First-principles data

With r2SCAN+rVV10, we obtain for SrGe$_{2}$I$_{6}$ in C2/m, no. 12 (+2% biaxial strain in the (001) plane, other dimensions held) (remark: doubtful) a hole effective mass m$_{h}$* harmonically averaged over directions of 0.921 m_0. Calculations on Pb$_{3}$O$_{4}$ (lead tetroxide) in Pbam, no. 55 (+1% uniaxial strain along [100]) with r2SCAN+rVV10 yield a hole effective mass m$_{h}$* harmonically averaged over directions of 0.475 m_0, a strain energy of 0.357 meV atom⁻¹ and an axial stress under uniaxial loading (tensile positive) of 0.626 GPa. With r2SCAN+D3(BJ), we obtain for 1T-hafnium(IV) selenide (+3% uniaxial strain along [0001]) a hole effective mass m$_{h}$* harmonically averaged over directions of 0.275 m_0, a strain energy of 1.998 meV atom⁻¹ and an axial stress under uniaxial loading (tensile positive) of 0.851 GPa. With r2SCAN+rVV10, we obtain for C$_{22}$H$_{10}$Cl$_{4}$N$_{2}$ in P-1, no. 2 (remark: doubtful) a hole effective mass m$_{h}$* harmonically averaged over directions of 2.866 m_0. Calculations on KCsGe$_{2}$P$_{2}$ in P3m1, no. 156 with r²SCAN yield a hole effective mass m$_{h}$* harmonically averaged over directions of 0.390 m_0 and a median ħω of optical transitions of 4.018 eV. With r²SCAN, we obtain for a 2D slab of ordered SnSe$_{0.5}$Te$_{0.5}$ (-1% biaxial strain in its plane) a hole effective mass m$_{h}$* harmonically averaged over directions of 0.186 m_0, a strain energy of 1.580 meV atom⁻¹ and an avg. in-plane σ$_{2D}$ (tension > 0) of -0.494 N/m. Calculations on PbSnCaSrTe$_{4}$ in P2/m, no. 10 with WC yield a hole effective mass m$_{h}$* harmonically averaged over directions of 0.274 m_0. With rVV10, we obtain for C$_{18}$H$_{10}$Cl$_{2}$ in P-1, no. 2 (at 3 GPa) a hole effective mass m$_{h}$* harmonically averaged over directions of 2.082 m_0. With LDA, we obtain for 2H-CuYO$_{2}$ (-3% biaxial strain in the (0001) plane) (remark: doubtful) a hole effective mass m$_{h}$* harmonically averaged over directions of 1.845 m_0. Calculations on Rb2TlAs in Amm2 with GGA-PBEsol (remark: doubtful: the gap is so narrow that the bands may be inverted) yield a hole effective mass m$_{h}$* harmonically averaged over directions of 0.521 m_0. Calculations on C$_{6}$H$_{8}$B$_{2}$O$_{4}$ in P-1, no. 2 with r2SCAN+D3(BJ) (remark: doubtful) yield a hole effective mass m$_{h}$* harmonically averaged over directions of 1.518 m_0. Calculations on chalcopyrite copper aluminium disulphide (+6.75% shear strain between [100] and [001]) with GGA-PBEsol yield a hole effective mass m$_{h}$* harmonically averaged over directions of 0.668 m_0, a strain energy of 12.62 meV atom⁻¹ and a σ$_{shear}$ of 3.300 GPa. Measurements on unstrained CuAlS2 (I-42d) find a hole mass of 1.1 m_e (single crystal, heavy holes, topmost valence band V1, from exciton translation mass 1.0-1.3, exciton reflectivity analysis). With r2SCAN+D4, we obtain for Cs$_{2}$UO$_{2}$Cl$_{4}$ (cesium uranyl tetrachloride) in C2/m, no. 12 (+0.75% biaxial strain in the (001) plane) (remark: doubtful) a hole effective mass m$_{h}$* harmonically averaged over directions of 6.157 m_0. With r2SCAN+D3(BJ), we obtain for Ga$_{7}$InTe$_{3}$Se$_{5}$ in P3m1, no. 156 a hole effective mass m$_{h}$* harmonically averaged over directions of 0.332 m_0. With LDA, we obtain for ordered GeSe$_{0.25}$Te$_{0.75}$ in Pm, no. 6 (-0.8% uniaxial strain along [100]) (remark: doubtful: the gap is so narrow that the bands may be inverted) a hole effective mass m$_{h}$* harmonically averaged over directions of 0.082 m_0. With mBEEF, we obtain for C$_{7}$H$_{8}$N$_{4}$Te in P2$_{1}$, no. 4 (-2% biaxial strain in the (010) plane) (remark: doubtful) a hole effective mass m$_{h}$* harmonically averaged over directions of 6.106 m_0. With rVV10, we obtain for C$_{10}$H$_{8}$N$_{2}$ in P2$_{1}$/c, no. 14 (remark: doubtful) a hole effective mass m$_{h}$* harmonically averaged over directions of 3.947 m_0. Calculations on CdNaI$_{3}$ in R-3, no. 148 (-2% biaxial strain in the (0001) plane) with GGA-PBEsol yield a hole effective mass m$_{h}$* harmonically averaged over directions of 0.855 m_0, a strain energy of 2.822 meV atom⁻¹ and a half-trace of the in-plane stress tensor (compression negative) of -0.578 GPa. With r2SCAN+D4, we obtain for fcc argon in Fm-3m, no. 225 (remark: doubtful) a hole effective mass m$_{h}$* harmonically averaged over directions of 2.810 m_0. Calculations on Pb$_{2}$CaO$_{5}$ in P-1, no. 2 with MGGAC (remark: doubtful) yield a hole effective mass m$_{h}$* harmonically averaged over directions of 1.962 m_0. Calculations on C18H14O2Se2 in P-1 with rVV10 (remark: doubtful) yield a hole effective mass m$_{h}$* harmonically averaged over directions of 1.450 m_0. Calculations on Li6TaBiO8 in Fmm2 (-1% uniaxial strain along [010]) with HSE (remark: doubtful) yield a hole effective mass m$_{h}$* harmonically averaged over directions of 2.068 m_0. Calculations on C$_{10}$H$_{4}$Cl$_{2}$N$_{2}$S in P-1, no. 2 with r2SCAN+D3(BJ) (remark: doubtful) yield a hole effective mass m$_{h}$* harmonically averaged over directions of 1.692 m_0. Calculations on ScGe$_{3}$S$_{6}$H$_{3}$ in R3m, no. 160 with TPSS (remark: doubtful) yield a hole effective mass m$_{h}$* harmonically averaged over directions of 1.858 m_0.